gaseous In(thd), thd: 2,2,6,6-tetramethyl-3,5-heptanedionato by PBE0-D3(BJ) => molecular dipole 1.51 D, energy of the highest occupied molecular orbital -6.53 eV, computed HOMO-LUMO separation 5.38 eV, zero-point energy (ZPE) 739.1 kJ/mol, standard molar entropy at 298 K 540 J/(mol K), harmonic wavenumber of the most intense infrared absorption 1633 cm-1
bare rutile TiO2(110), reaction Hf(NMe2)4 → Hf(NMe2)3* + NMe2* (dissociative adsorption), 1.15 nm² slab cell by rev-vdW-DF2//r2SCAN+rVV10 (remark: not checked against measurements; sensitive to the slab's thickness) => reaction energy relative to the separated reactants -2.70 eV, E(product, best site found) − E(separated reactants) -3.57 eV